A C atom (bonded to 3 H and C; one of 4 alike) of intact adsorbed SiH3(NiPr2) on clean (0001) surface of ruthenium (areal coverage of 0.99 per square nanometer) was studied in RPBE ΔSCF on r2SCAN+rVV10 geometries (remark: its lab check passed, but had no case like this; at best metastable, as a reacted form is lower), where its C 1s binding energy (referenced to the Fermi level, calibrated to one measured line) equals 284.16 eV.